Simulation summary

OH-terminated m-ZrO2(001) (7.5 bridging OH nm⁻²), surface Zr atom (bonded to 6 O, and to O of the adsorbate; 1.1 Å below the adsorbate-free surface's top heavy atom) beside the adsorbed product of the step O-H* + MoO2Cl2 → O-MoO2Cl* + HCl, coverage = 0.93/nm2 / r2SCAN ΔSCF on r2SCAN+rVV10 geometries (remark: its lab check passed, but had no case like this; its calibration, in a metal, may not carry over; the product may have lower forms; less sure for a transition metal in a compound) / core-level Zr 3d5/2 binding energy (from the vacuum level of the adsorbate-free surface, calibrated to one measured line) 186.50 eV